Simulation summary

Y₂C₂N₄O (space group C2/c), (001)-plane biaxial strain: +1% by PBE (remark: doubtful) -> harmonic mean of the directional hole effective masses 1.647 mₑ
ordered Sn₀.₂Si₀.₈C (space group P3m1) by SCAN -> harmonic mean of the directional hole effective masses 0.586 mₑ
NaPO3 (space group R3m) by rev-vdW-DF2 (remark: doubtful) -> harmonic mean of the directional hole effective masses 2.239 mₑ
montroydite (HgO) (space group Pnma) by PBE+D3 -> harmonic mean of the directional hole effective masses 1.260 mₑ
SrH₂GeO₄ (space group I4̄2d) by vdW-DF-cx -> harmonic mean of the directional hole effective masses 2.774 mₑ
ordered PbHf₀.₅Ti₀.₅O₃ (space group Imm2) by PBE -> harmonic mean of the directional hole effective masses 0.553 mₑ
lanthanum bismuth indium oxide (LaBiIn₂O₆) (space group R32) by PBE+D4 -> harmonic mean of the directional hole effective masses 2.121 mₑ
Ba₂Zr₆BCl₁₇ (space group I4/m), (110)-plane biaxial strain: +2.4% by PBEsol (remark: doubtful) -> harmonic mean of the directional hole effective masses 2.390 mₑ
GeBiSbSe4 (space group R3m) by LDA -> harmonic mean of the directional hole effective masses 0.246 mₑ
SiO₂ (space group Ima2), (001)-plane biaxial strain: -0.8% by PBE (remark: doubtful) -> harmonic mean of the directional hole effective masses 3.701 mₑ
ordered Sn₀.₅Si₀.₅O₂ (space group P2₁) by PBE (remark: doubtful) -> harmonic mean of the directional hole effective masses 4.195 mₑ
Cd4Zn2SSe5 (space group P3m1), -1.5% biaxial strain in the (0001) plane by PBEsol -> harmonic mean of the directional hole effective masses 0.224 mₑ, strain energy per atom 3.757 meV per atom, average in-plane normal stress (+ tensile, − compressive) -1.439 GPa
ordered Mg₀.₂Zn₀.₈O (space group Cm), (100)-plane biaxial strain: -3.6% by LDA (remark: doubtful: the differences between the cells may be largely numerical noise or rounding) -> harmonic mean of the directional hole effective masses 0.536 mₑ
ordered BaHf₀.₅Zr₀.₅O₃ (space group Fm3̄m), (001)-plane biaxial strain: +1% by LDA -> harmonic mean of the directional hole effective masses 1.176 mₑ, strain energy per atom 3.532 meV per atom, average in-plane normal stress (+ tensile, − compressive) 3.888 GPa
CsS2O6 (space group R-3m) by r2SCAN+D4 -> harmonic mean of the directional hole effective masses 0.817 mₑ, G_VRH 94.03 GPa, isotropic Young's modulus in the Voigt–Reuss–Hill (VRH) scheme 233.5 GPa, single-crystal elastic constant C11 292.7 GPa, single-crystal elastic constant C12 61.30 GPa
ordered Si₀.₅Ge₀.₅ (space group P2₁/m), under biaxial strain of +2% in the (001) plane, other dimensions fixed by r²SCAN -> harmonic mean of the directional hole effective masses 0.145 mₑ, strain energy per atom 10.96 meV per atom, average in-plane normal stress (+ tensile, − compressive) 3.936 GPa
scandium yttrium nitride (ScYN₂) (space group P3m1) by mBJ -> harmonic mean of the directional hole effective masses 0.537 mₑ
ordered Mg₀.₅Cd₀.₂₅Zn₀.₂₅S (space group Pm) by PBE -> harmonic mean of the directional hole effective masses 0.567 mₑ, G_VRH 20.95 GPa, isotropic Young's modulus in the Voigt–Reuss–Hill (VRH) scheme 56.03 GPa
ordered Zr₀.₈Hf₀.₂O₂ (space group R3̄m) by r²SCAN -> harmonic mean of the directional hole effective masses 0.715 mₑ
ordered In₀.₅Ga₀.₅N (space group P3m1) by PBEsol+SOC -> harmonic mean of the directional hole effective masses 0.140 mₑ
calcite-type NaNO₃, [112̄0] axis strained uniaxially by -1% by r²SCAN (remark: doubtful) -> harmonic mean of the directional hole effective masses 6.654 mₑ
ordered Ba₀.₅Sr₀.₅MnO₃ (space group P6̄m2), [11̄00] axis strained uniaxially by +2.4% by PBE (remark: not the ground state; doubtful: the gap is so narrow that the bands may be inverted) -> harmonic mean of the directional hole effective masses 3.120 mₑ
Ga₃P₂N (space group Cc), uniaxial [100] strain of +3%, laterally clamped by PBEsol -> harmonic mean of the directional hole effective masses 0.217 mₑ, strain energy per atom 9.133 meV per atom, σ (uniaxial, tension positive) 5.775 GPa
GeZrO₄ (space group R3̄m), at the lattice parameters of HfZrO₄ by rSCAN -> harmonic mean of the directional hole effective masses 1.461 mₑ
aluminum yttrium oxide (AlYO₃) (space group P3m1) by LDA -> harmonic mean of the directional hole effective masses 1.253 mₑ
yttrium indium aluminum oxide (YIn₂AlO₆) (space group R3), [0001] axis strained uniaxially by +1.6% by SCAN -> harmonic mean of the directional hole effective masses 2.328 mₑ, strain energy per atom 1.575 meV per atom, σ (uniaxial, tension positive) 2.994 GPa
defect chalcopyrite ZnGa₂S₄, (001)-plane biaxial strain: +2% by r²SCAN -> harmonic mean of the directional hole effective masses 0.508 mₑ, strain energy per atom 3.210 meV per atom, average in-plane normal stress (+ tensile, − compressive) 1.295 GPa
Na2VNbO6 (space group Fm-3m) by LDA (remark: doubtful) -> harmonic mean of the directional hole effective masses 1.566 mₑ
HfSi₂O₆ (space group C222), [010] axis strained uniaxially by +1% by PBE (remark: doubtful) -> harmonic mean of the directional hole effective masses 2.044 mₑ
cadmium manganese selenide (Cd₃MnSe₄) (space group Pmm2) by r2SCAN+rVV10 -> harmonic mean of the directional hole effective masses 0.340 mₑ, highest spin magnetic moment among all atomic sites 4.299 μB
ordered Mg₀.₈₇₅Zn₀.₁₂₅O (space group P2/m), under +2.4% shear between [100] and [010] by r²SCAN -> harmonic mean of the directional hole effective masses 2.347 mₑ, strain energy per atom 2.235 meV per atom, tangential stress 3.206 GPa
GeSi₂O₆ (space group C2) by PBEsol (remark: doubtful) -> harmonic mean of the directional hole effective masses 3.528 mₑ